First-principles data

(001)-oriented HfTi₄C₂N₃ surface (space group C2/m), 14.5-Å-thick slab
functional: HSE06
work function: 3.7 eV

intermetallic MnFe₂PdNi₂, (110) slab, around 7 Å in thickness, indices relative to the ordered structure's axes, outermost Mn exchanged for Pt
functional: PBEsol
work function: 4.8 eV

(110)-oriented intermetallic WMnFeAl surface (space group F4̄3m), 8.2-Å-thick slab
functional: SOGGA
work function: 4.9 eV

CaMg5Sn6, (010) film, about 14 Å thick ({110} on the underlying tetragonal axes), with Zn for the outermost Mg
functional: HSE06
work function: 4.1 eV